Task: estimate the DFT (r2SCAN) result for CoSc4Zr in C2/m, no. 12.
Answer: plasma frequency 2.61 eV, RMS Fermi velocity 2.49 ×10⁵ m/s, electrical resistivity times electron MFP 19.5 ×10⁻¹⁶ Ω m², lowest plasma frequency ωp 2.14 eV, max. plasma freq. 3.10 eV and ρλ product along the best axis 15.1 ×10⁻¹⁶ Ω m²

Q: What does DFT (r2SCAN) give for S8Sc5Y3 in R-3m, no. 166?
A: The plasma frequency is 5.94 eV, the RMS Fermi velocity is 7.17 ×10⁵ m/s, the electrical resistivity times electron MFP is 10.5 ×10⁻¹⁶ Ω m², the lowest plasma frequency ωp is 5.91 eV, the max. plasma freq. is 6.00 eV and the ρλ product along the best axis is 10.3 ×10⁻¹⁶ Ω m².